WC run on HfGeO4 (Cmmm, no. 65), ε_biax = +3% in the (001) plane finished: computed smallest direct gap = 1.515 eV